CuNb2Sb3 in P-4m2, -0.75% uniaxial strain along [001] / r²SCAN / lowest optical phonon at the zone centre (negative if imaginary): 90.93 cm⁻¹
F in No. 14 / LDA / lowest optical phonon at the zone centre (negative if imaginary): 108.2 cm⁻¹
PbTa2O6 in C2/m / r²SCAN (remark: doubtful) / hole mass (harmonic mean over directions): 0.729 m_e
InGa3PSb3 in No. 25 / PBEsol / lowest optical phonon at the zone centre (negative if imaginary): 35.44 cm⁻¹
NbW3Al4 in Pm / r2SCAN+rVV10 / calculated band gap: 0.00 eV
Pd2In2Sn in No. 164 / PBEsol / lowest optical phonon at the zone centre (negative if imaginary): 81.76 cm⁻¹ / resistivity from phonons at 300 K (in the basal plane): 9.871 μΩ cm / resistivity from phonons at 300 K (along c): 21.25 μΩ cm / electron-phonon coupling constant λ: 0.266 / electrons' mean free path at 300 K: 15.01 nm
HfTiRuPtSb2 in No. 9, uniaxial [010] strain of +2.4%, laterally clamped / r²SCAN / mean distance to the nearest neighbour: 2.670 Å / shortest distance from Ti to its first shell of neighbours: 2.634 Å / longest distance from Ti to its first shell of neighbours: 3.262 Å
LaNiAl in No. 12 / PBEsol / lowest optical phonon at the zone centre (negative if imaginary): 79.84 cm⁻¹ / electron-phonon coupling constant λ: 0.286 / electrons' mean free path at 300 K: 6.765 nm
K6Ag2IBr3 in No. 5 / HISS / elastic Debye temperature: 142.3 K
Ga2AlAs3 in No. 25 / PBEsol (remark: without LO-TO splitting) / highest zone-center phonon: 365 cm⁻¹
Laves phase CsBi2 / WC / volume: 37.4 Å³ per atom
MgB2SiN4 in No. 121 / r²SCAN / static dielectric constant: 11.2